First-principles data

PBE0-D3(BJ) on r2SCAN+rVV10 geometries run on fluorosilicate glass (SiOF) with 7% F (modelled as Si36F8O68), reaction Si-O + H2 → Si-H + H-O of one molecule with one Si-O bond, at one 1.62 Å bond picked as typical, with the attacked Si bonded to 4 O, and the leaving O to 2 Si at an angle of 142° to the bond (remark: the same calculation in r2SCAN+rVV10 missed its lab check on reaction energies; the glass is a bond-switching model) finished: overall reaction energy from the free gas molecule and guest-free glass to the product (negative if downhill) = 1.06 eV
DFT (PBEsol) run on F interstitial in an Ru(0001)-electroded amorphous HfO2 stack, distance to the outermost electrode plane 2.1 Å, interface 1, sheet density 10.5×10¹³ cm⁻² (remark: one site in one model; includes a wider rearrangement of the stack; not checked against measurements) finished: formation energy with the electron reservoir at the electrode Fermi level and F2 molecules as the atomic reservoir = -4.30 eV